Calculated properties

compound & case & functional & remark & d(C–H) [angstrom] & d(C–O) [angstrom] & d(C–C) [angstrom] & height above the topmost non-hydrogen atom of the adsorbate-free surface [angstrom] \\
\hline
hydroxylated α-Al$_2$O$_3$(1$\bar{1}$02) surface with 4.1 terminal and 4.1 bridging OH groups per nm² & C atom (bonded to 2 H, O and C) of intact adsorbed EtOH, at a coverage of 0.82/nm² & r2SCAN+rVV10 & - & 1.09 & 1.46 & 1.51 & 1.2 \\
hydroxylated anatase TiO$_2$ (001) facet with 4.7 singly coordinated OH groups per nm² & C atom (bonded to H, O and C) of intact adsorbed MeCHO, at a coverage of 0.78/nm² & r2SCAN+rVV10 & the real surface's full reconstruction is left out; at best metastable, as a reacted form is lower & 1.10 & 1.22 & 1.48 & 1.1 \\